Computed values

Q: What does DD-PBE0 on HSE06 geometries give for a Pd substitutional on Mg in B1 MgO (charge -1, spin 1/2, about D4h symmetry, nucleus: Mg with 6 O at 1.99 to 2.12 Å, 4.23 Å from the atom with the most spin, mean of 4 alike)?
A: The quadrupole coupling eQVzz/h of ²⁵Mg is -5.53 MHz and the net spin on the atom (in its Voronoi cell) is 0.004 electrons.